Formula  Space group  Functional  Cell volume per atom [A^3/atom]
Nb$_{2}$SnC (niobium tin carbide)  Cmcm  GGA-PBEsol  15.5
Ge$_{2}$Si  I4$_{1}$/amd  r²SCAN  21.8